| crystal | space group | functional | magnetisation [T] | spin polarisation at Fermi level [%] |
|---|---|---|---|---|
| Ni3VSe4 | P-43m | r2SCAN | 0.21 | -64 |